DFT results

DFT (r2SCAN) gives Hf on Si's site next to Mg on Si's site in alpha-quartz SiO2 (space group P3221) (in its lowest form at each charge) (remark: the pair may not be bound; depends on the cell's size; not checked against measurements) a pressure coefficient of the (-1/-2) transition level relative to the valence band maximum of 49 meV/GPa and a d(EC − ET)/dp, -1/-2 level of 44 meV/GPa.